Simulation summary

cubic Y6Al2CH (Fm-3m) was studied in DFT-r2SCAN, where its volume equals 22.4 Å³/atom.